Relaxed structures from a DFT study of the reaction H2O → OH* + H* (dissociative adsorption) on bare InP(110)

They can include metastable forms and reference structures, such as a clean host or a free molecule. Learned potentials proposed many of the starting structures, and made any amorphous part.

A slab (H2In30OP30), relaxed in r2SCAN+rVV10 with the first 24 atoms held:
63
Lattice="12.4857 0 0 0 11.7716 0 0 0 25" pbc="T T F"
P 2.082 1.655 6
P 6.243 1.657 6.001
P 10.404 1.655 6
P 2.081 7.543 6.002
P 6.243 7.545 6.001
P 10.405 7.543 6.002
In 0 0.414 6.651
In 4.163 0.413 6.651
In 8.323 0.413 6.651
In 0 6.3 6.651
In 4.162 6.301 6.651
In 8.323 6.301 6.651
In 2.083 2.927 8.23
In 6.243 2.928 8.231
In 10.403 2.927 8.23
In 2.08 8.813 8.234
In 6.243 8.815 8.232
In 10.406 8.813 8.234
P 0 4.403 8.308
P 4.162 4.407 8.311
P 8.323 4.407 8.311
P 0 10.293 8.313
P 4.161 10.292 8.313
P 8.325 10.292 8.313
P 2.079 1.487 10.376
P 6.245 1.487 10.376
P 10.404 1.497 10.39
In 4.162 5.925 10.371
In 8.326 5.907 10.389
In 12.483 5.903 10.387
P 2.074 7.408 10.397
P 6.249 7.41 10.396
P 10.406 7.411 10.402
In 4.162 11.763 10.397
In 8.326 11.764 10.402
In 12.484 11.765 10.402
P 4.162 4.421 12.401
In 2.094 2.946 12.488
In 6.23 2.945 12.488
In 10.405 2.937 12.527
P 0.001 4.408 12.461
P 8.323 4.408 12.462
P 0.021 10.296 12.501
P 4.162 10.273 12.484
P 8.302 10.295 12.501
In 2.091 8.77 12.598
In 6.232 8.77 12.599
In 10.405 8.832 12.569
In 4.162 0.413 14.108
In 8.333 0.441 14.135
In 12.476 0.442 14.136
In 0.002 6.294 14.141
In 8.321 6.293 14.141
In 4.161 6.103 14.297
P 2.097 1.69 14.743
P 6.226 1.69 14.743
P 10.404 1.697 14.785
P 2.098 7.482 14.807
P 6.225 7.482 14.807
P 10.404 7.534 14.782
H 3.394 3.746 15.735
H 4.928 3.748 15.738
O 4.161 4.34 15.854

A slab (H2In30OP30), relaxed in r2SCAN+rVV10 with the first 24 atoms held:
63
Lattice="12.4857 0 0 0 11.7716 0 0 0 25" pbc="T T F"
P 2.082 1.655 6
P 6.243 1.657 6.001
P 10.404 1.655 6
P 2.081 7.543 6.002
P 6.243 7.545 6.001
P 10.405 7.543 6.002
In 0 0.414 6.651
In 4.163 0.413 6.651
In 8.323 0.413 6.651
In 0 6.3 6.651
In 4.162 6.301 6.651
In 8.323 6.301 6.651
In 2.083 2.927 8.23
In 6.243 2.928 8.231
In 10.403 2.927 8.23
In 2.08 8.813 8.234
In 6.243 8.815 8.232
In 10.406 8.813 8.234
P 0 4.403 8.308
P 4.162 4.407 8.311
P 8.323 4.407 8.311
P 0 10.293 8.313
P 4.161 10.292 8.313
P 8.325 10.292 8.313
In 4.158 0 10.393
In 8.335 0.002 10.395
P 2.082 1.501 10.386
P 6.248 1.488 10.373
P 10.413 1.503 10.389
In 4.157 5.912 10.382
In 8.321 5.902 10.389
In 12.483 5.897 10.39
P 2.074 7.4 10.395
P 6.243 7.404 10.395
P 10.402 7.402 10.396
In 0.007 11.77 10.399
P 4.158 4.409 12.426
In 2.084 2.933 12.531
In 6.23 2.939 12.488
In 10.406 2.936 12.533
P 0.001 4.408 12.469
P 8.322 4.406 12.466
P 0.018 10.28 12.481
P 4.161 10.277 12.472
P 8.315 10.307 12.49
In 2.096 8.773 12.588
In 6.244 8.8 12.569
In 10.406 8.827 12.557
In 4.119 0.406 14.11
In 8.322 0.445 14.136
In 12.473 0.416 14.121
In 0.026 6.295 14.144
In 8.338 6.31 14.122
In 4.203 6.147 14.259
P 6.199 1.674 14.737
P 2.063 1.67 14.775
P 10.402 1.68 14.782
P 2.123 7.492 14.803
P 6.257 7.532 14.78
P 10.423 7.539 14.777
H 4.979 3.705 15.628
O 4.54 4.526 15.935
H 5.079 4.843 16.67

A slab (H2In30OP30), relaxed in r2SCAN+rVV10 with the first 24 atoms held:
63
Lattice="12.4857 0 0 0 11.7716 0 0 0 25" pbc="T T F"
P 2.082 1.655 6
P 6.243 1.657 6.001
P 10.404 1.655 6
P 2.081 7.544 6.002
P 6.243 7.545 6.001
P 10.405 7.544 6.002
In 0 0.414 6.65
In 4.163 0.413 6.651
In 8.323 0.413 6.651
In 0 6.3 6.651
In 4.162 6.301 6.651
In 8.323 6.301 6.651
In 2.083 2.927 8.23
In 6.243 2.928 8.231
In 10.403 2.927 8.23
In 2.08 8.813 8.234
In 6.243 8.815 8.232
In 10.406 8.813 8.234
P 0 4.403 8.308
P 4.162 4.407 8.311
P 8.323 4.407 8.311
P 0 10.294 8.313
P 4.161 10.292 8.313
P 8.325 10.292 8.313
In 4.162 0.04 10.371
In 8.326 0.021 10.39
In 12.484 0.022 10.39
P 2.076 1.524 10.396
P 6.249 1.524 10.396
P 10.404 1.527 10.401
In 4.162 5.877 10.397
In 8.325 5.878 10.401
In 12.484 5.875 10.398
P 2.078 7.371 10.376
P 6.245 7.373 10.376
P 10.405 7.381 10.39
P 4.162 10.306 12.401
P 0.021 4.409 12.499
P 4.162 4.388 12.483
P 8.302 4.409 12.5
In 2.094 8.831 12.488
In 6.23 8.831 12.49
In 10.405 8.823 12.527
P 0.001 10.295 12.462
P 8.323 10.294 12.462
In 2.092 2.885 12.597
In 6.232 2.885 12.598
In 10.405 2.947 12.568
In 0.002 0.409 14.142
In 8.321 0.408 14.141
In 4.162 6.299 14.108
In 8.333 6.326 14.135
In 12.476 6.327 14.134
In 4.161 0.219 14.296
P 2.097 7.575 14.743
P 6.227 7.575 14.744
P 2.098 1.598 14.806
P 6.225 1.597 14.806
P 10.404 1.649 14.782
P 10.405 7.581 14.785
H 3.394 9.632 15.735
H 4.928 9.636 15.742
O 4.159 10.227 15.855

A slab (H2In30OP30), relaxed in r2SCAN+rVV10 with the first 24 atoms held:
63
Lattice="12.4857 0 0 0 11.7716 0 0 0 25" pbc="T T F"
P 2.082 1.655 6
P 6.243 1.657 6.001
P 10.404 1.655 6
P 2.081 7.543 6.002
P 6.243 7.545 6.001
P 10.405 7.543 6.002
In 0 0.414 6.651
In 4.163 0.413 6.651
In 8.323 0.413 6.651
In 0 6.3 6.651
In 4.162 6.301 6.651
In 8.323 6.301 6.651
In 2.083 2.927 8.23
In 6.243 2.928 8.231
In 10.403 2.927 8.23
In 2.08 8.813 8.234
In 6.243 8.815 8.232
In 10.406 8.813 8.234
P 0 4.403 8.308
P 4.162 4.407 8.311
P 8.323 4.407 8.311
P 0 10.293 8.313
P 4.161 10.292 8.313
P 8.325 10.292 8.313
In 4.17 0.017 10.39
In 12.481 0.018 10.391
P 2.082 1.511 10.394
P 6.252 1.509 10.388
P 10.391 1.502 10.384
In 4.182 5.886 10.409
In 8.32 5.889 10.402
In 12.475 5.893 10.38
P 2.084 7.369 10.361
P 6.246 7.393 10.385
P 10.402 7.393 10.396
In 8.317 11.765 10.398
P 12.482 4.37 12.438
In 2.092 8.864 12.428
In 2.132 2.94 12.549
In 6.226 2.933 12.541
In 10.379 2.918 12.535
P 4.178 4.444 12.482
P 8.315 4.425 12.499
In 10.393 8.824 12.544
P 4.181 10.298 12.476
P 8.296 10.268 12.471
P 12.48 10.303 12.481
In 6.218 8.748 12.577
In 0.005 0.447 14.126
In 4.186 0.43 14.135
In 8.317 0.402 14.118
In 12.308 6.215 14.108
In 8.291 6.313 14.186
P 2.119 7.234 14.415
In 4.404 5.881 14.596
P 2.098 1.665 14.78
P 6.26 1.67 14.781
P 10.396 1.658 14.769
P 6.25 7.58 14.834
P 10.378 7.577 14.812
H 1.946 8.116 15.51
H 3.694 3.932 16.054
O 4.213 4.725 16.229

A slab (H2In30OP30), relaxed in r2SCAN+rVV10 with the first 24 atoms held:
63
Lattice="12.4857 0 0 0 11.7716 0 0 0 25" pbc="T T F"
P 2.082 1.655 6
P 6.243 1.657 6.001
P 10.404 1.655 6
P 2.081 7.544 6.002
P 6.243 7.545 6.001
P 10.405 7.544 6.002
In 0 0.414 6.65
In 4.163 0.413 6.651
In 8.323 0.413 6.651
In 0 6.3 6.651
In 4.162 6.301 6.651
In 8.323 6.301 6.651
In 2.083 2.927 8.23
In 6.243 2.928 8.231
In 10.403 2.927 8.23
In 2.08 8.813 8.234
In 6.243 8.815 8.232
In 10.406 8.813 8.234
P 0 4.403 8.308
P 4.162 4.407 8.311
P 8.323 4.407 8.311
P 0 10.294 8.313
P 4.161 10.292 8.313
P 8.325 10.292 8.313
In 0.002 0.02 10.391
In 4.166 0.019 10.39
P 2.082 1.518 10.403
P 6.253 1.505 10.384
P 10.395 1.501 10.383
In 4.181 5.887 10.405
In 8.318 5.889 10.4
In 12.474 5.893 10.383
P 2.083 7.368 10.362
P 6.245 7.395 10.385
P 10.399 7.392 10.396
In 8.321 11.765 10.398
P 12.484 4.37 12.442
In 2.097 8.864 12.427
In 6.22 2.939 12.526
In 10.381 2.917 12.535
P 4.176 4.448 12.477
P 8.317 4.422 12.494
In 10.39 8.823 12.543
P 4.182 10.302 12.479
P 8.294 10.275 12.477
P 12.478 10.292 12.473
In 2.133 2.941 12.573
In 6.22 8.751 12.576
In 0.003 0.434 14.119
In 4.152 0.435 14.138
In 8.312 0.412 14.123
In 12.316 6.208 14.119
In 8.3 6.314 14.174
P 2.122 7.242 14.425
In 4.385 5.892 14.591
P 2.072 1.665 14.802
P 6.239 1.672 14.767
P 10.395 1.655 14.768
P 6.257 7.575 14.828
P 10.383 7.575 14.812
H 1.956 8.128 15.517
H 4.584 3.956 16.224
O 3.98 4.703 16.165
